Si [Fd-3m, no. 227], Ni substituting for Si at the 90° Shockley partial, Burgers vector 1/6⟨112⟩, line along ⟨110⟩, glide plane (111), core structure: glide set, with the double-period reconstruction, one defect per 15.4 Å of line | DFT (r2SCAN) (remark: this method missed its lab check) | defect–dislocation interaction energy, attraction counted as positive, Fermi energy 0.07 eV above the valence band edge 1.09 eV | defect–dislocation interaction energy, attraction counted as positive, Fermi energy 0.59 eV above the valence band edge 1.07 eV